Within transition-state theory on HSE06-D3(BJ)//r²SCAN+rVV10 with a ωB97M-V cluster correction, the reaction Si-H* + GaMe3 → Si-GaMe2* + CH4 (ligand exchange on a hydrogen-ended surface) on H/Si(111) at a coverage of one H on each first-layer Si (1.15 nm² supercell) (remark: not checked against measurements) is found to have a log10 of the barrier-crossing rate in s⁻¹ per vacant site from the gas phase at 100 °C and 1 Torr of -14.2, a log10 of the barrier-crossing rate in s⁻¹ per vacant site from the gas phase at 200 °C and 1 Torr of -11.2, a log10 of the barrier-crossing rate in s⁻¹ per vacant site from the gas phase at 300 °C and 1 Torr of -9.2, a log10 of the barrier-crossing rate in s⁻¹ per vacant site from the gas phase at 400 °C and 1 Torr of -7.7, a log10 of the rate constant (s⁻¹) for reaction from the adsorbed state at 100 °C of -8.0 and a log10 of the rate constant (s⁻¹) for reaction from the adsorbed state at 200 °C of -3.9.